Relaxed structures from a DFT study of one NO molecule on free-standing graphene with a six-atom hole (one ring) whose 6 rim atoms are replaced by O

They can include metastable forms, forms that only their symmetry keeps from distorting, and reference structures, such as a clean host or a free molecule. Many lattices were held, and may come from another functional. Learned potentials proposed many of the starting structures, and made any amorphous part.

A sheet (60 C, 1 N and 7 O atoms, net moment 1 μB), relaxed in r2SCAN+rVV10:
68
Lattice="14.7365 0 0 -7.3683 12.7622 0 0 0 14" pbc="T T F"
C 3.635 0.721 5.577
C 6.116 0.725 5.586
C 8.599 0.724 5.588
C 11.081 0.72 5.586
O 2.435 1.432 5.562
C 4.878 1.42 5.581
C 7.358 1.438 5.587
C 9.837 1.42 5.588
O 12.281 1.429 5.583
O -0.007 2.842 5.566
C 2.423 2.821 5.569
C 4.89 2.847 5.578
C 7.358 2.846 5.586
C 9.826 2.846 5.588
C 12.295 2.821 5.584
C -1.224 3.526 5.579
C 1.201 3.527 5.566
C 11.067 3.55 5.587
C 3.651 3.55 5.572
C 6.118 3.555 5.582
C 8.599 3.555 5.588
C -1.24 4.952 5.58
C 1.219 4.955 5.569
C 3.666 4.969 5.576
C 6.123 4.983 5.583
C 8.592 4.983 5.587
C 11.051 4.969 5.587
C -2.461 5.676 5.585
C -0.01 5.676 5.575
C 2.439 5.677 5.574
C 4.903 5.687 5.58
C 7.358 5.703 5.585
C 9.812 5.687 5.587
C -2.464 7.108 5.585
C -0.011 7.094 5.58
C 2.443 7.108 5.578
C 4.906 7.119 5.581
C 7.358 7.12 5.585
C 9.809 7.119 5.586
C -3.703 7.827 5.586
C -1.245 7.813 5.584
C 1.223 7.813 5.58
C 3.682 7.827 5.581
C 6.127 7.843 5.583
C 8.587 7.843 5.585
C -3.719 9.246 5.584
C -1.252 9.242 5.585
C 1.23 9.242 5.584
C 3.698 9.246 5.583
C 6.144 9.27 5.583
C 8.571 9.27 5.584
C -2.478 9.95 5.585
C 2.457 9.95 5.584
C -4.947 9.974 5.583
C -0.011 9.95 5.585
C 4.925 9.974 5.583
O 7.357 9.954 5.582
O -4.933 11.367 5.579
C -2.49 11.377 5.585
C -0.011 11.359 5.587
C 2.468 11.376 5.586
O 4.912 11.367 5.584
C -3.734 12.076 5.581
C -1.253 12.072 5.586
C 1.231 12.072 5.587
C 3.712 12.075 5.586
N 1.676 3.085 8.229
O 0.902 2.239 8.438

A sheet (60 C, 1 N and 7 O atoms, net moment 1 μB), relaxed in r2SCAN+rVV10:
68
Lattice="14.7365 0 0 -7.3683 12.7622 0 0 0 14" pbc="T T F"
C 3.649 0.701 5.684
C 6.13 0.705 5.687
C 8.613 0.704 5.687
C 11.094 0.7 5.686
O 2.451 1.41 5.677
C 4.893 1.4 5.686
C 7.372 1.418 5.688
C 9.851 1.4 5.687
O 12.295 1.409 5.688
O 0.003 2.821 5.689
C 2.436 2.802 5.684
C 4.904 2.827 5.686
C 7.372 2.826 5.688
C 9.839 2.826 5.688
C 12.308 2.803 5.687
C -1.211 3.506 5.688
C 1.217 3.506 5.688
C 3.663 3.53 5.686
C 6.131 3.535 5.687
C 8.612 3.535 5.689
C 11.08 3.53 5.688
C -1.227 4.933 5.688
C 1.233 4.932 5.689
C 3.679 4.949 5.688
C 11.064 4.949 5.688
C 6.137 4.964 5.689
C 8.606 4.964 5.689
C -2.447 5.657 5.688
C 0.003 5.656 5.689
C 2.454 5.656 5.689
C 4.918 5.668 5.689
C 7.371 5.684 5.689
C 9.825 5.668 5.688
C -2.45 7.089 5.689
C 0.003 7.073 5.689
C 2.457 7.088 5.689
C 4.921 7.1 5.689
C 7.371 7.1 5.689
C 9.822 7.099 5.689
C -3.689 7.807 5.689
C -1.231 7.793 5.689
C 1.237 7.792 5.688
C 3.695 7.807 5.688
C 6.142 7.824 5.689
C 8.601 7.823 5.689
C -3.705 9.226 5.689
C -1.237 9.221 5.689
C 1.244 9.221 5.687
C 3.712 9.226 5.685
C 8.585 9.25 5.688
C 6.158 9.251 5.687
C -2.464 9.93 5.689
C 0.003 9.93 5.688
C 2.47 9.929 5.685
O 7.372 9.936 5.689
C -4.933 9.954 5.688
C 4.939 9.954 5.683
O -4.92 11.347 5.689
C 0.003 11.338 5.688
O 4.924 11.346 5.674
C -2.476 11.357 5.688
C 2.481 11.356 5.684
C -3.72 12.056 5.688
C -1.238 12.052 5.688
C 1.244 12.052 5.687
C 3.726 12.055 5.682
N 14.705 0.009 7.167
O 14.673 0.068 8.326

A sheet (60 C, 1 N and 7 O atoms, net moment 1 μB), relaxed in r2SCAN+rVV10:
68
Lattice="14.7365 0 0 -7.3683 12.7622 0 0 0 14" pbc="T T F"
N 7.367 12.758 5.741
O -7.353 12.757 6.899
C 3.644 0.706 8.257
C 6.125 0.709 8.256
C 8.608 0.709 8.255
C 11.089 0.705 8.254
O 2.445 1.414 8.259
C 4.888 1.405 8.256
C 7.366 1.422 8.255
C 9.845 1.404 8.254
O 12.29 1.413 8.252
O -0.003 2.827 8.258
C 2.43 2.807 8.256
C 4.899 2.831 8.256
C 7.366 2.831 8.256
C 9.834 2.831 8.255
C 12.303 2.807 8.254
C -1.215 3.511 8.256
C 1.211 3.511 8.256
C 3.657 3.535 8.256
C 6.126 3.539 8.256
C 8.607 3.539 8.255
C 11.075 3.534 8.255
C -1.232 4.938 8.256
C 1.228 4.937 8.256
C 3.674 4.954 8.256
C 6.132 4.968 8.256
C 8.6 4.968 8.256
C 11.059 4.954 8.255
C -2.453 5.661 8.256
C -0.002 5.66 8.256
C 2.449 5.661 8.256
C 4.912 5.672 8.256
C 7.366 5.688 8.256
C 9.82 5.672 8.256
C -2.456 7.093 8.256
C -0.002 7.077 8.256
C 2.451 7.093 8.256
C 4.915 7.104 8.256
C 7.366 7.105 8.256
C 9.817 7.104 8.256
C -3.694 7.811 8.256
C -1.236 7.797 8.256
C 1.232 7.797 8.256
C 3.69 7.811 8.256
C 6.136 7.828 8.256
C 8.596 7.827 8.256
C -3.711 9.231 8.255
C -1.243 9.226 8.256
C 1.238 9.226 8.256
C 3.707 9.231 8.256
C 6.153 9.255 8.256
C 8.579 9.254 8.256
C -2.47 9.934 8.255
C -0.002 9.935 8.256
C 2.465 9.934 8.256
O 7.367 9.939 8.257
C -4.938 9.958 8.255
C 4.934 9.958 8.256
C -0.002 11.343 8.256
O -4.925 11.352 8.253
C -2.481 11.361 8.255
C 2.476 11.361 8.256
O 4.919 11.351 8.258
C -3.724 12.061 8.255
C -1.244 12.056 8.256
C 1.239 12.056 8.255
C 3.72 12.06 8.255
